Computed values

Within RPBE//r2SCAN+rVV10, the reaction Al(CH3)2* + F* + Al(CH3)3(g) → Al(CH3)3* + AlF(CH3)2(g) at a top Al atom (originally bonded to 3 O and 3 F) on fluorinated α-Al2O3(0001), with 15.3 F per nm² (1.37 nm² cell) (remark: not checked against measurements) is found to have a reaction energy of the ligand's uptake of 0.15 eV.

Within r2SCAN+rVV10, the reaction Hf(dmae)* + F* + Hdmae(g) → Hf(dmae)2* + HF(g) (dmae = 2-dimethylaminoethoxide) at a top Hf atom (originally bonded to already come out onto the surface, 6.3 Å from its site, and has 6 F) on fluorinated monoclinic HfO2(-111), with 18.3 F per nm² (in a rebuilt form of the surface, 1.31 nm² cell) (remark: not checked against measurements; includes a rearrangement of the surface; the last uptake includes an O atom's return to its site; the surface has many rebuilt forms, and lower ones may exist; the surface is metastable, as it has a lower form) is found to have a reaction energy of the ligand's uptake of -0.86 eV.

The reaction AlCl* + F* + HCl(g) → AlCl2* + HF(g) at the added Al atom (originally bonded to 5 F) on defective α-AlF3(01-12) surface with one AlF3 added as an ad-unit (in-plane supercell area: 1.92 nm2) was studied in HSE06-D3(BJ)//r2SCAN+rVV10 (remark: not checked against measurements; a state may be metastable), where its reaction energy of the ligand's uptake equals 0.37 eV.